Calculated properties

## surface reaction O₂(ads) → 2 O(ads) on Ru(0001) with 1.9 preadsorbed EtCp ligands per nm², slab cell with a surface area of 1.59 nm²
harmonic transition-state theory on rev-vdW-DF2 results
remark: this method missed its lab check on clean surfaces' barriers; an adsorbed state may be short-lived; no saddle, as the path falls straight to the products
decadic logarithm of the forward rate coefficient in s⁻¹ at 200 °C: 13.0
decadic logarithm of the forward rate coefficient in s⁻¹ at 300 °C: 13.1
decadic logarithm of the forward rate coefficient in s⁻¹ at 400 °C: 13.1

## bare (110) face of tungsten, MoO2Cl2 adsorbed on a full inhibitor layer of trimethoxy(propyl)silane (bound by Si(nPr)(OMe)3 → SiC5H13O2* + CH2O* + ½ H2; 2.0 per nm²), in-plane cell area 1.48 nm²
transition-state theory on r²SCAN+rVV10 results
remark: not checked against measurements; the adsorbed precursor is ionized, so this holds only at about one per cell; the reference layer relaxed to a lower form; with estimated vibrations
Arrhenius activation energy Ea,des for desorption of the intact molecule, T = 400 °C: 1.09 eV
log10(A_des / s⁻¹) for molecular desorption at 400 °C: 16.4
log10 of the molecular desorption rate constant in s⁻¹ at 250 °C: 5.9
log10 of the molecular desorption rate constant in s⁻¹ at 400 °C: 8.2
log10 of the molecular desorption rate constant in s⁻¹ at 550 °C: 9.7

## Ni(cyclo[CCHCHCHCH])Cp adsorbed on Al/Ni-terminated NiAl(110)
RPBE//rev-vdW-DF2 results
remark: the same calculation in rev-vdW-DF2 missed its lab check
formation energy E_f with respect to solid nickel and gaseous CH₄ and H₂: 14.01 eV

## AlN(0001) with θ(NH₂) = 0.75 and θ(NH₃) = 0.25 per top-layer Al atom, reaction N-H* + HfI4 → N-HfI3* + HI, supercell area 1.00 nm², p_gas = 10 Pa
transition-state theory on r²SCAN+rVV10 results
remark: this method missed its lab check on sticking probabilities; the polar slab has an unscreened field
Arrhenius Ea of the reaction from the adsorbed state at 250 °C: 0.39 eV
log₁₀ of the Arrhenius prefactor for the surface reaction starting from the adsorbed state, in s⁻¹, at 250 °C: 12.7
log10 k_fwd (k_fwd in s⁻¹, adsorbed reactant) at 250 °C: 9.0
base-10 logarithm of the reactive sticking coefficient, 250 °C: 0.0

## clean TiN(100), etch step *NH + HBr(g) → Br (on 1 Ti) + *NH-H (HBr splitting its H-Br bond; once the site has reacted with 1 HBr), 1.16 nm² slab cell
r²SCAN+rVV10 results
remark: not checked against measurements
adsorption energy before reaction (negative if bound): -0.74 eV
product energy with respect to the separated reactants: -0.67 eV

## hydroxylated monoclinic ZrO2(-111), with 4.5 bridging OH per nm², surface Zr atom (bonded to 6 O, and to Cl of the adsorbate; 1.5 Å below the adsorbate-free surface's top heavy atom) beside intact adsorbed MoO2Cl2, coverage 0.75 per nm²
r²SCAN on r²SCAN+rVV10 geometries results
remark: a bond of the surface opens
atoms-in-molecules (AIM) charge on Zr in the ground state: 2.64 e
Q_Bader of Zr (final state, incl. core-hole charge): 2.68 e

## 3C-carborundum in F4̄3m, carbon vacancy defect, 3C polytype, charge +1, spin 1/2, about Cs symmetry, nucleus: Si with 3 C at 1.86 to 1.90 Å, with the most spin
PBEsol on HSE06 geometries results
remark: not a gapped ground state in this method; the isotropic part lacks core polarization
isotropic hyperfine interaction with the ²⁹Si nucleus: -52.4 MHz
b(²⁹Si) (A∥ = a + 2b): -7.26 MHz

## β-trisilicon tetranitride, substitutional aluminum on the silicon site, [defect] = 1×10²⁰ cm⁻³, q = -1, ignoring scattering from mobile carriers
r²SCAN + T-matrix and Boltzmann transport results
remark: this method missed its lab check on dopants that give free carriers; the defect's scattering is probably a little low; this method makes the pure crystal's conductivity far too high
avg. phonon-defect relaxation rate 1/τ_def (f = 2 THz): 0.097 ns⁻¹
avg. phonon-defect relaxation rate 1/τ_def (f = 3 THz): 1.2 ns⁻¹
avg. phonon-defect relaxation rate 1/τ_def (f = 4 THz): 1.9 ns⁻¹
avg. phonon-defect relaxation rate 1/τ_def (f = 6 THz): 14 ns⁻¹
avg. phonon-defect relaxation rate 1/τ_def (f = 8 THz): 46 ns⁻¹
avg. phonon-defect relaxation rate 1/τ_def (f = 12 THz): 55 ns⁻¹

## interstitial O in a stack of amorphous SiO2 between Pt(111) electrodes, 3.9 Å inside the electrode from interface 1, 9.9×10¹³ per cm²
LAK results
remark: one site in one model; includes a wider rearrangement of the stack; run without spin; not checked against measurements
defect formation energy for electrons exchanged with the electrode Fermi level, with respect to O₂ molecules: 0.54 eV

## a shorted capacitor of wurtzite Al0.67Sc0.33N (0001) between Ta(110) electrodes, 8 cation planes thick, ordered alloy with zigzag chains of the rarer cation, bcc Ta strained to fit the film, single domain
HSE06 band edges on the r²SCAN+rVV10 line-up results
remark: this method missed its lab check; the electrode is strained by up to 5.2%; an interface reacted
electron injection barrier at the electrode from which the polarization points away: 1.21 eV
electron barrier height for polarization directed toward the interface: 1.31 eV
p-type SBH (polarization away from the interface): 3.02 eV
Schottky barrier for holes ΦBp (P toward the contact): 2.91 eV

## Ca and Ge co-doped wurtzite AlN (12.5% and 12.5% of cation sites, respectively), fully relaxed Al₃₆Ca₆Ge₆N₄₈ supercell, one special quasi-random structure
DFT (r2SCAN) results
remark: not checked against measurements
lattice constant a: 3.194 angstrom
lattice parameter c: 5.099 angstrom

## amorphous indium gallium zinc oxide with an atomic ratio of In:Ga:Zn = 1:1:2, O atom (bonded to 2 In, 1 Ga and 1 Zn; 3.24 Å from the defect) at an O vacancy holding two H (charge +2; as one H on metal and a hydroxyl; the missing O was bonded to 2 In and 2 Zn; nearest metals In at 2.0 Å, Zn at 2.5 Å, In at 2.8 Å, Zn at 3.1 Å and Zn at 3.5 Å)
HSE06 on r²SCAN geometries results
remark: such values missed their lab check; a learned potential made the glass
C_Q(¹⁷O): 1.74 MHz

## thermal atomic layer deposition of NiSi₂ from sequential pulses of Ni(Me-amd)2, SiH₄ and H₂ on the Si-terminated NiSi₂(111) surface, doses: 10 Pa for 2 s then 100 Pa for 10 s then 100 Pa for 10 s, with 5 s purges, Me-amd: N,N'-dimethylacetamidinate
a mean-field microkinetic model on r²SCAN+rVV10//rev-vdW-DF2 (worse than guessing on published processes) results
remark: this model missed its lab check; growth from the precursor alone may be false; the precursor already loosens a ligand as it lands; the model has no sink for the precursor's carbon, so any that stays limits growth; saturation is unsure, as dense layers rebuild the surface; no growth of NiSi2, with solid Si3N4 favoured; that may be false, as this functional puts deposition too far uphill
net Ni GPC at 100 °C: 0.00 atoms/nm²
net Si GPC at 100 °C: 0.00 atoms/nm²

## Ge (Fd-3m) doped with 1.56 at.% substitutional C (6.8×10²⁰ cm⁻³), periodic neutral impurities, r2SCAN lattice of the undoped host
DFT (r2SCAN) results
mean linear strain ε_lin if the fixed-cell constraint were released: -0.579 %
dopant-induced linear strain normalized to dopant density: -8.47 Å³

## amorphous In-Ga-Zn oxide (In:Ga:Zn = 2:2:1), Ga atom (bonded to 5 O; 3.86 Å from the defect) at interstitial H (charge +1; as a hydroxyl; nearest metals Ga at 2.5 Å, In at 2.7 Å, Ga at 2.8 Å, Zn at 2.8 Å and In at 2.9 Å)
DFT (r2SCAN) results
remark: not checked against measurements; a learned potential made the glass; without the cell's charged background, about 0.2 eV higher per unit of positive charge; with the core hole its sign may differ
Ga 1s binding energy shift in the initial-state approximation, relative to the Ga mean in the pristine film: 0.03 eV
initial-state ΔBE(Ga 1s) vs. the same atom without the defect: 0.17 eV

## the gas-phase ion-pair formation e⁻ + POCl2 → PCl2⁺ + O⁻ + e⁻
CCSD(T)//ωB97X-D3(BJ) results
remark: not checked against measurements
thermochemical reaction threshold ΔE(0 K): 11.99 eV

## bare C54-TiSi2(001), reaction HfCp2Cl2 → Hf(C5H5)Cl2* + C5H5* (with further changes of bonds; HfCp2Cl2 = dichlorobis(cyclopentadienyl)hafnium), 1.57 nm² cell
RPBE//r²SCAN+rVV10 results
remark: not checked against measurements; other bonds change too; the slab has a lower form
final-state energy with products adsorbed, relative to reactants at infinite separation: -0.74 eV

## non-crystalline sp² BN, reaction B-N + NH3 → B-NH2 + H-N of one molecule with one B-N bond, single typical site: bond length 1.5 Å, B under attack with 3 N neighbors, departing N with 3 B neighbors and angles to the bond of 114° and 115°
transition-state theory on r²SCAN+rVV10 results
remark: not checked against measurements; the glass is a bond-switching model; other bonds change too; may be several orders of magnitude too high; the highest of 2 saddles; includes the molecule's move from another atom, where it may react more easily; no tunnelling or back reaction
log10(k/s⁻¹) at 25 °C, with the molecule already next to the bond: -15.2

## gas-phase silylation reaction NiCl₂ + Si₂H₆ → Ni(SiH₃)Cl + SiH₃Cl
transition-state theory with Eckart tunneling on PBE0-D3(BJ)//ωB97X-D3(BJ) (ωB97X-V for some structures) results
remark: not checked against measurements
log₁₀ of the rate coefficient in cm³ molecule⁻¹ s⁻¹ at 100 °C in the high-pressure limit: -19.0
log₁₀ of the rate coefficient in cm³ molecule⁻¹ s⁻¹ at 200 °C in the high-pressure limit: -17.8
log₁₀ of the rate coefficient in cm³ molecule⁻¹ s⁻¹ at 300 °C in the high-pressure limit: -17.0
log₁₀ of the rate coefficient in cm³ molecule⁻¹ s⁻¹ at 400 °C in the high-pressure limit: -16.4

## Co(0001) + 1.2 I nm⁻² (terrace), etch step *Co + *I → CoI(g) (the Co is an adatom, and takes I from the terrace), 0.84 nm² slab cell
r²SCAN+rVV10 results
cobalt-iodine distance in the transition-state geometry, for the bond that forms: 3.31 angstrom
Co–I distance at the saddle point, shorter of two bonds broken by the reaction: 2.69 angstrom
Co-I interatomic distance at the saddle point, longer of two bonds the reaction breaks: 2.69 angstrom
lower bound on the barrier's imaginary frequency along the reaction coordinate at the transition state: 42 1/cm

## ruthenium monoaluminide in Pm3̄m, chlorine trapped by the aluminum vacancy, Cl coordination: 8 Ru + 6 Al, vacancy E_f included, Cl ref.: HCl with H₂ evolved, Al ref.: pure element
PBEsol on rescaled r²SCAN geometries results
remark: not checked against measurements
solution energy E_sol excluding zero-point energy: 4.76 eV
energy of solution corrected for zero-point vibrations using r2SCAN frequencies: 4.74 eV

## aqueous [Ta(O₂)₂(OH)(H₂O)₃] complex, distorted dodecahedral, singlet, ligand bound by 4 O; ligand, in any protonation state: peroxide
ωB97M-V/SMD//B3LYP-D4 with no outer waters results
lowest Wiberg bond order from Ta to the ligand's O: 0.66
highest Wiberg bond order from Ta to the ligand's O: 0.73
bond order between tantalum and coordinated OH⁻ from Wiberg analysis: 0.78
lowest Ta–H2O bond order (Wiberg): 0.30
WBI_max(Ta–OH₂): 0.34

## tetragonal HfO₂ (P42/nmc) whose O sites are 3.12% vacant, uncompensated, Hf₃₂O₆₂ supercell in its lowest-energy orientation, clamped to the 0% biaxially strained (001) plane of the polar phase
DFT-LDA results
remark: the same calculation in r2SCAN+rVV10 missed its lab check
film energy relative to the polar orthorhombic phase (Pca2_1) film: 71.1 meV per formula unit

## a Ga dangling bond (backed by three N) near the interface of SiO2 on the polar faces of GaN, 0.7 Å into the GaN from interface 1, the Ga face, (0001), of GaN against SiO2, total charge 0, reaction: Ga-H → bare Ga + H on a nearby anion
DFT (r2SCAN) results
remark: one path at one site in one model; the end is hardly a minimum; only H's modes are counted; not checked against measurements
zero-point vibrational energy (ZPVE) correction to the forward barrier height, with H: -0.074 eV
zero-point energy of the transition state minus that of the reactant state, with deuterium: -0.052 eV
ΔZPE of the reverse barrier with hydrogen: -0.110 eV
ZPE correction to the reverse activation energy (D): -0.078 eV
ΔE_ZPE (reaction, H): 0.036 eV
ZPE correction to ΔE_rxn with D in place of H: 0.026 eV